Calculated properties

B3-type AlN with Fe at 8.33% cation-site occupancy, stress-free, Al44Fe4N48 SQS supercell, one configuration by PBEsol (remark: not checked against measurements) => a lattice parameter 4.387 angstrom
aminated monoclinic HfO2(001), with 3.8 bridging NH2 and 3.8 bridging OH per nm², surface Hf atom (bonded to 5 O and N, and to O of the adsorbate; 1.2 Å below the adsorbate-free surface's top heavy atom) beside intact adsorbed acetylacetone (enol), coverage 0.95 per nm² by HSE06 ΔSCF on r2SCAN+rVV10 geometries (remark: its lab check passed, but had no case like this; the surface is metastable, as it has a lower form; at best metastable, as a reacted form is lower; less sure for a transition metal in a compound) => Hf 4f7/2 core-level shift with respect to the substrate line -0.03 eV
InGaZnO4 with an amorphous structure, In atom (with a share of the trapped electrons; neighbours O at 2.21, 2.25, 2.26 and 2.28 Å; nearest metal In at 2.83 Å; 1.59 Å from the defect) at an O vacancy with one H 3.5 Å away (charge -1; as H on metal; the missing O was bonded to 3 In and 1 Ga; the metals nearest to the vacant site are In at 1.6 Å, In at 1.8 Å, In at 2.2 Å, Zn at 3.5 Å and Ga at 3.6 Å) by r2SCAN (remark: not checked against measurements; a learned potential made the glass; metals trap two of the electrons, and in HSE06 such forms are almost never as stable as charge +1; without the cell's charged background, about 0.2 eV higher per unit of positive charge; with the core hole its sign may differ) => In 1s XPS binding energy shift (initial-state approximation) referenced to the mean of all In sites in the defect-free film 0.49 eV, In 1s binding energy shift in the initial-state approximation, relative to the same atom without the defect 0.52 eV
reaction Ti(N(CH3)2)2Cl2* → Ti(CH3NCH2)(N(CH3)2)Cl2* + H* on Al-terminated Al3Ti(110) precovered with 7.1 CH3 per nm², periodic surface cell of 1.4 square nanometres by harmonic transition-state theory on optB88-vdW//rev-vdW-DF2 (remark: the same calculation in rev-vdW-DF2 missed its lab check on clean surfaces' barriers; the layer has a lower arrangement that the search missed; the program warned about an electronic state; the search may have missed a lower arrangement of the layer; the layer is metastable; may be too fast, as any rise to the separated fragments isn't counted) => decadic logarithm of the reactive sticking coefficient at 300 °C in the absence of blocking by the layer -15.7
TiN(111)–orthorhombic Hf0.5Zr0.5O2–TiN(111) sandwich structure with its oxygen content raised by 5.6 atoms/nm², added Si atom (bonded to 2 O at 1.66 to 1.78 Å and 2 Ti at 2.50 to 2.54 Å; 2.0 Å into the orthorhombic Hf0.5Zr0.5O2 from the electrode's outer plane that the polarization points towards) at Si on Hf's site (2.0 Å into the orthorhombic Hf0.5Zr0.5O2 from the electrode's outer plane that the polarization points towards) in a stack by PBEsol ΔSCF on r2SCAN geometries (remark: atoms' shifts narrowly missed their lab check; one small model of the interface; the oxide has a head-to-head domain wall; includes a wider rearrangement of the stack; atoms move off their sites; the oxide's binding energies are probably too high) => Fermi-level-referenced Si 2p binding energy (calibrated with one measured line) 100.25 eV
ZnCl2* → ZnCl* + Cl* on W(110) by harmonic transition-state theory on rev-vdW-DF2 (remark: this method missed its lab check on barriers; no saddle was found on the path) => log₁₀ of the surface reaction probability per collision from the gas phase at 300 °C 0.0
the reaction SiH2F* → SiH2* + F* on Pt(111) by harmonic transition-state theory on rev-vdW-DF2 (remark: this method missed its lab check on barriers; only an estimate, as no saddle converged; further bonds break past the saddle) => log10 of the forward rate constant in s⁻¹ at 200 °C -1.4, log10 of the forward rate constant in s⁻¹ at 300 °C 1.2, log10 of the forward rate constant in s⁻¹ at 400 °C 3.0
HBr adsorbed on α-Al2O3(0001) fluorinated to 5.1 terminal (μ1) F and 5.1 bridging F per nm², molecular adsorption, coverage 0.73 nm⁻² by r2SCAN+rVV10 => deformation energy of the substrate 0.58 eV, adsorbate preparation energy 0.02 eV, interaction energy between the deformed adsorbate and the deformed surface -1.00 eV, ΔEc,nl on adsorption (nonlocal dispersion term) -0.18 eV, ΔZPVE upon adsorption 0.06 eV, top harmonic vibrational wavenumber of the adsorbate 2224 1/cm
single W adatom on Cu(110) with both in-plane lattice constants reduced by 1.5% by r2SCAN+rVV10 (remark: this method missed its lab check on metal adatoms; one such structure, met by chance) => ΔE_ads relative to the free atom, after incorporation into or rearrangement of the surface -4.809 eV
the reaction CH3CH2OH* → CH3CH2O* + H* on Rh(111) precovered with 3.0 PF3 per nm², 1.01 nm² cell by optB88-vdW//rev-vdW-DF2 (remark: not checked against measurements) => reaction energy at infinite separation of the adsorbed species -0.14 eV
fivefold site of GaF3(01-12), ligand transfer F* + Zn(CH3)2 → CH3* + ZnF(CH3), which hands CH3 to a top Ga atom (originally bonded to 5 F), in-plane supercell area: 2.01 nm2 by r2SCAN+rVV10 => r(C–Ga) for the newly formed bond, product 1.94 angstrom
Si-terminated bare CoSi2(111) surface (outermost trilayer Si-Co-Si), surface Si atom (bonded to 3 Co and 3 Si, and to F of the adsorbate; level with the adsorbate-free surface's top heavy atom; one of 2 alike) beside intact adsorbed TaF5, θ = 0.91 nm⁻² by PBEsol ΔSCF on r2SCAN+rVV10 geometries (remark: its lab check passed, but had no case like this; partly dissociated, with a bond stretched by over 18%) => Si 2p3/2 BE (vs. EF, one-point calibration to experiment) 100.02 eV, Si 2p3/2 core-level shift with respect to the substrate line 0.44 eV
BAs (#216), sheared along [100] on (001), cell otherwise free to relax by r2SCAN => strain normal to the shear plane at 21% shear strain 3.3 %, strain normal to the shear plane at 24.5% shear strain 4.0 %, strain normal to the shear plane at 28% shear strain 4.9 %, strain normal to the shear plane at 31.5% shear strain 5.6 %, strain normal to the shear plane at 35% shear strain 6.5 %, strain normal to the shear plane at 37.2% shear strain 6.7 %
bare AlN(10-10), reacted SiHCl3 (split into Cl2HSi (on Al and N) and Cl (on Al)), coverage 1.08 per nm² by r2SCAN on r2SCAN+rVV10 geometries (remark: other products may be lower) => adsorbate-induced vacuum level shift relative to the adsorbate-free surface 0.37 eV
gaseous Ru(OH)F4 by r2SCAN-D4//ωB97X-D3(BJ) => energy of the S = 1/2 state relative to the S = 3/2 state 39.9 kJ/mol
wurtzite Al0.67Sc0.33N(0001) capacitor with short-circuited Pt(111) electrodes, 8 cation planes thick, ordered alloy with zigzag chains of the rarer cation, fcc Pt strained to fit the film, abrupt single-domain model, polarized from bottom to top, with one N vacancy in the layer of cation plane 5 from the bottom, one per 55 Å², neutral cell by spin-polarized r2SCAN+rVV10 on geometries relaxed without spin (remark: not checked against measurements) => vacancy formation energy E_f (N2 reference at 0 K, no correction) 4.03 eV